Calculated properties

Compound, Space group, Case, Theory, Remark, Result
reaction MoH2Cp2(g) + 4 Si2Cl6(g) → MoSi2(s) + 6 SiCl4(g) + 14/3 C2H2(g) + 2/3 CH4(g), -, -, optB88-vdW//rev-vdW-DF2, "this method missed its lab check, putting depositions too far uphill", ΔE_rxn (electronic) 7.62 eV; Gibbs free energy of reaction at 200 °C and 1 bar partial pressure of each gas 2.76 eV; Gibbs free energy of reaction at 300 °C and 1 bar partial pressure of each gas 1.84 eV; Gibbs free energy of reaction at 400 °C and 1 bar partial pressure of each gas 0.92 eV
Si(OSiH3)3-H cluster (model of silicon's native oxide) with its Si-H bond oxidized by Br2 in water, -, "etchant conc. 1 M, single-step oxidation, 3 added explicit H₂O", ωB97M-V/SMD//B3LYP-D4, this method missed its lab check, "free energy of the pre-reaction complex with respect to the isolated reactants at 25 °C 33.8 kJ/mol; Gibbs energy of the transition state relative to the separated reactants (Si-O forms, H-Br forms, Si-H breaks and Br-Br breaks, 25 °C) 63.9 kJ/mol; ΔG of the product complex vs. separated reactants (25 °C) -225.4 kJ/mol"
polar o-phase (Pca21) HfO2 (101) film with 8 layers of metal ions and vacuum on both sides, -, "polar axis along c, 3 HCl adsorbed on each surface per 36 Å² cell", r2SCAN+rVV10, the same calculation in HSE06 missed its lab check; it may have no barrier to the lower form; sensitive to the arrangement of H; only metastable; the k-mesh can miss a band edge, "IE from the bulk valence band edge (P⁺ face) 8.55 eV; IP (bulk VBM, P⁻ surface) 9.14 eV"
Si2N2O, Cmc21, "Cr on Si's site, charge +1, spin 1/2, about C1 symmetry, nucleus: Cr with 1 O at 1.70 Å and 3 N at 1.75 to 1.77 Å, part of the defect and with the most spin", r2SCAN on HSE06 geometries, "transition-metal guests' couplings missed their lab check; the orbital term is left out, and may be large; in a test radical the isotropic part was over 25% off the all-electron value", axial part (A∥ − A_iso)/2 of the ⁵³Cr hyperfine tensor -18.6 MHz
atomic Cl on the Al-terminated γ-TiAl(110) surface, -, "indices of the four-atom cell, 1.5 Cl atoms/nm², most stable site", RPBE on rescaled rev-vdW-DF2 geometries, the same calculation in rev-vdW-DF2 missed its lab check on pure metals, "Cl adsorption energy, reference gaseous HCl minus one-half H2, negative = exothermic -1.05 eV"
vanadium trialuminide, "I4/mmm, no. 139", "tI8 D0₂₂, shear loading on (001) toward [110], all other stresses relaxed", RPBE, past the first instability in r2SCAN, true stress in shear at 21% strain 15.1 GPa; true stress in shear at 24.5% strain 15.1 GPa; true stress in shear at 28% strain 14.9 GPa; true stress in shear at 31.5% strain 14.7 GPa
clean RuO2(110) surface, -, "etch step *OH + *OH → *O + H2O(g) (H2O forming from OH and a neighbouring OH; once the site has reacted with 2 HF), periodic surface cell, 1.18 nm² in area", RPBE//r2SCAN+rVV10, not checked against measurements; a better way to the gas may need less; its electronic state is in doubt; other bonds change too; r2SCAN+rVV10's magnetism here may be an artefact, desorption energy (E_des) of the gas-phase product 1.31 eV
gaseous Mg(OH)(hfac), -, name: (hexafluoroacetylacetonato)(hydroxo)magnesium, binary-encounter-Bethe (BEB) theory on G0W0 levels//ωB97X-D3(BJ), not checked against measurements, "kiz (Maxwellian, Te = 2 eV) 2.2e-16 m³/s; kiz (Maxwellian, Te = 3 eV) 2.2e-15 m³/s; kiz (Maxwellian, Te = 5 eV) 1.7e-14 m³/s; kiz (Maxwellian, Te = 10 eV) 1.1e-13 m³/s"
single Zr adatom on clean NiSi(010) (Pnma setting with b as the shortest axis), -, -, r2SCAN+rVV10, "this method missed its lab check on metal adatoms; the adatom is metastable, as it's lower once it enters or rearranges the surface; the thin slab distorts; the surface is metastable, as it has a lower form", adsorption energy referenced to the isolated gas-phase atom (negative if bound) -6.828 eV
gas-phase formation of RuO(OOH)F3 and HF from RuOF4 and H2O2 by protonolysis, -, -, transition-state theory with Eckart tunneling on ωB97M-V//ωB97X-D3(BJ), this method missed its lab check on rates, log10 of the reaction efficiency k/k_coll at 100 °C in the high-pressure limit -5.8; log10 of the reaction efficiency k/k_coll at 200 °C in the high-pressure limit -5.6; log10 of the reaction efficiency k/k_coll at 300 °C in the high-pressure limit -5.5; log10 of the reaction efficiency k/k_coll at 400 °C in the high-pressure limit -5.4
B migration along the Σ9 (114)[1-10] symmetric tilt GB of bcc W, -, -, r2SCAN meta-GGA, this method missed its lab check, "relative energy of substitutional B, referenced to the most stable B state there 2.17 eV; relative stability of the B interstitial (energy above the lowest-energy B state there) 0.00 eV"
C_i near SiO2 on polar-face 4H-SiC (model 3), -, "interface 2, 4H-SiC C face (000-1) against amorphous SiO2, 0.6 Å into the SiO2, coordinated by 1 C and 1 O at q = +2, by 1 C, 1 H, 1 O and 1 Si at q = -2", TASK, one site in one model; a metastable level in HSE06; includes a wider rearrangement of the stack; the same calculation in HSE06 missed its lab check, defect level (+2/+1) above EV of 4H-SiC 0.89 eV; defect level (+1/0) above EV of 4H-SiC 0.20 eV
Ir(cyclo-CCHCHCHCH)(CH2CHCHCH2)* → Ir(CH2CHCHCH2)* + cyclo-CCHCHCHCH* on Ir(111), -, -, harmonic transition-state theory on optB88-vdW//rev-vdW-DF2, "the same calculation in rev-vdW-DF2 missed its lab check on barriers; an adsorbate's ring lies on the surface, and has nearly left its metal; the saddle has no imaginary mode on a rigid slab", log10(kf/s⁻¹) at 200 °C 2.3; log10(kf/s⁻¹) at 300 °C 4.3; log10(kf/s⁻¹) at 400 °C 5.7
(2×2)-reconstructed GaAs(100) surface with singly H-capped As dimers, -, "etch step *Ga + *AsH + HCl(g) + H2O(g) → *Ga-Cl + *AsH-H + H2O(g) (HCl splitting its H-Cl bond over Ga and AsH, with H2O as the proton's relay), periodic surface cell, 1.28 nm² in area", r2SCAN+rVV10, -, "r(Ga-Cl) at the TS, bond formed 2.57 Å; r(O-H) at the TS, bond formed 1.04 Å; r(As-H) at the TS, bond formed 2.10 Å; interatomic Cl-H distance in the activated complex (bond cleaved by the reaction) 1.84 Å; interatomic O-H distance in the activated complex (bond cleaved by the reaction) 1.05 Å; minimum possible magnitude of the TS imaginary frequency 35 cm⁻¹"
4H-SiC, P63mc, "Ge on Si's site next to a vacancy of C, 4H polytype, charge -2, on the C site with 4 Si at 1.89 Å and the Si site with 4 C at 1.89 to 1.90 Å, atom: Ge with 3 C at 2.00 to 2.04 Å and 1 Si at 2.55 Å, part of the defect", r2SCAN meta-GGA, -, Ge Bader charge q (ground state) 0.74 e
"sphalerite-structure GaN:(Zn,Sn) with 16.7 at.% Zn and 16.7 at.% Sn relative to all cations", -, "zero pressure, one Ga32Zn8Sn8N48 SQS", r2SCAN+rVV10, not checked against measurements, E − Ewz -8.1 meV per formula unit
gaseous NbF5(NMe3), -, name: pentafluoro(trimethylamine)niobium, B2GP-PLYP-D3(BJ)//ωB97X-D3(BJ), not checked against measurements, IE_v 11.15 eV; adiabatic ionisation energy (cation relaxes to weakly associated fragments) 8.79 eV; VEA 0.56 eV; EA (adiabatic) 1.33 eV; vertical detachment energy (VDE) of the anion 1.92 eV
clean (111) surface of rhodium, -, "surface Rh atom (bonded to 9 Rh, and to C of the adsorbate; level with the adsorbate-free surface's top heavy atom; one of 3 alike) beside the adsorbed product of the step Pt(MeCp)Me3 → Pt(MeCp)Me2* + Me*, θ = 1.01 nm⁻²", PBEsol ΔSCF on r2SCAN+rVV10 geometries, "its lab check passed, but had no case like this; the product may have lower forms", Rh 3d5/2 core-level binding energy relative to EF (calibrated against one experimental peak) 306.93 eV; Rh 3d5/2 binding energy shift relative to the substrate peak -0.29 eV
V_O–N complex near the a-ZrO2/a-Al2O3 interface, -, 0.1 Å from interface 1 on the amorphous Al2O3 side, TASK, one site in one model; one charge is only metastable; the glass itself may hold the carrier; a nearby site is lower; a lower state of another sort isn't counted; includes a wider rearrangement of the stack; an unsure charge correction; the same calculation in HSE06 missed its lab check, (+4/+3) charge transition level above the a-ZrO2 VBM -0.57 eV; (+4/+2) charge transition level above the a-ZrO2 VBM -0.01 eV
TiB2, P6/mmm, "AlB2-type structure, in shear on (10-10) along [-12-10], other stresses relaxed", RPBE, -, true stress in shear at 1.4% strain 3.95 GPa; true stress in shear at 3.5% strain 9.85 GPa; true stress in shear at 7% strain 19.5 GPa; true stress in shear at 10.5% strain 28.8 GPa; true stress in shear at 14% strain 37.4 GPa; true stress in shear at 17.5% strain 45.1 GPa
clean In0.5Ga0.5As(110) surface, -, "C atom (bonded to H and 2 O) of intact adsorbed HCOOH, θ = 0.69 nm⁻²", r2SCAN ΔSCF on r2SCAN+rVV10 geometries, not checked against measurements; the alloy is an ordered stand-in, initial-state C 1s core-level shift vs. C bonded to H and 2 O in gas-phase HCOOH 1.47 eV
distorted form of the adsorbate-free c-TaN(100) surface, -, "N atom (bonded to 3 C, and to Ta of the surface) of intact adsorbed NMe3, θ = 0.65 nm⁻²", r2SCAN ΔSCF on r2SCAN+rVV10 geometries, "its lab check passed, but had no case like this; the thin slab distorts; the surface is metastable, as it has a lower form; the slab is probably too thin, so it may be 0.4 eV off; the hole is probably overscreened in this small cell", N 1s core-level binding energy relative to EF (calibrated against one experimental peak) 401.53 eV; N 1s binding energy shift relative to the substrate peak 3.11 eV; final-state (screening) contribution to the N 1s binding energy shift from the substrate line 1.80 eV
polar orthorhombic (Pca21) Hf0.5Zr0.5O2 with Mg on 6.25% of the cation sites and Nb on 12.5% of the cation sites, -, "zero pressure, single Hf13Zr13Nb4Mg2O64 SQS realization, lowest switching path found with all atoms free to move independently, 32 f.u.", DFT (PBEsol), not checked against measurements, ΔEsw (switching barrier) 37.6 meV per formula unit
"amorphous Si46N32C26H28 (SiCN:H, [H] = 21 at.%)", -, "reaction Si-N + H2 → Si-H + H-N of one molecule with one Si-N bond, lowest located in a site search for this bond type", rev-vdW-DF2 on r2SCAN+rVV10 geometries, "barely checked against measurements; the glass is a bond-switching model; this glass's gap and easiest reactions may be those of defects; probably about 0.2 eV too low, to judge by coupled cluster on molecules", ETS (vs. free gas + empty glass) 1.30 eV
diamond (carbon), -, "aluminum-carbon pair (Al_C–C_i), charge -2, Cs symmetry, local vibrational mode: the 3rd highest of 5 found about its light atoms, mostly of atoms other than the defect's C", r2SCAN meta-GGA, "the defect has a further local mode, which wasn't calculated", harmonic wavenumber ν̃ 1500 cm⁻¹
niobium carbide, "Fm-3m, no. 225", "vacancy-mediated silicon diffusion, at a Nb lattice site with a paired Nb vacancy, rich limits bounded by the pure elements or by spontaneously forming vacancies, no competing compounds included", r2SCAN meta-GGA, this method missed its lab check; diffusion in real samples may be far faster, "activation energy of diffusion with equilibrium vacancies, Nb-rich 6.89 eV; activation energy of diffusion with equilibrium vacancies, C-rich 6.82 eV"
bare monoclinic ZrO2(001), -, "ordered monolayer of the alcohol C8H18O (R-OH → RO* + H*, R = octyl, H* on a surface anion)", optB88-vdW on rev-vdW-DF2 geometries, "not checked against measurements; the surface may rebuild to a lower form; a small difference, which magnifies errors", energy change per molecule added on taking the packing density from 2.48 to 3.73 per nm² (negative if energy is released) -2.9 eV
Re, P63/mmc, "free-standing 0.74 nm diameter [0001] nanowire, 13 atoms per repeat", r2SCAN meta-GGA, "not checked against measurements; magnetic here, unlike the bulk, perhaps spuriously", per-atom excess energy E_exc vs. bulk (0 K) 1.718 eV/atom; excess energy per unit nominal surface area at 0 K 3.46 J m⁻²
"initially bare Pd(111), after adsorbing 30.5 F per nm²", -, "reaction 1/2 F2(g) → F(surface), 0.79 nm² cell", rev-vdW-DF2//r2SCAN+rVV10, "r2SCAN+rVV10 missed its lab check; a rebuilt layer, which a real surface needn't reach; its electronic state is in doubt; r2SCAN+rVV10's magnetism here may be an artefact", "coverage-averaged reaction energy, 0 → this coverage -1.83 eV; avg. reaction energy, initial coverage 22.9 nm⁻², final coverage as stated -1.72 eV"
As dangling bond (backed by two Ga and one As) with added OH near the interface of Al2O3 on As-terminated GaAs(001), -, "depth 1.2 Å in GaAs from interface 2, between its lower As-terminated (001) face and Al2O3", r2SCAN meta-GGA, one site in one model; one charge is only metastable; a lower structure may be missing; the passivant also bonds to other atoms; a nearby site is lower; a lower state of another sort isn't counted; the same calculation in HSE06 missed its lab check, 0/-1 trap level above the GaAs valence band edge 0.95 eV
monolayer AlInS2Se in the α-In2Se3 structure (bottom to top: S-Al-Se-In-S), -, relaxed from a polar starting structure with the fourfold-coordinated metal at the bottom and the sixfold-coordinated one on top, DFT (PBEsol), not checked against measurements; another form is lower than the polar one, energy of the valence band top measured from the vacuum level above -6.429 eV; conduction band minimum relative to the top vacuum level -5.374 eV
an O vacancy near the interface of HfO2 on Ge(001), -, "3.4 Å into the amorphous HfO2 from interface 1, the upper (001) face of Ge against HfO2, at a site bonded to 3 Hf", HSE06 hybrid DFT, one site in one model; the defect moves or rebonds away from this site, "net spin moment, q = 0 0.00 μB; minimum Hf–Hf distance across the vacancy (q = 0) 3.91 Å"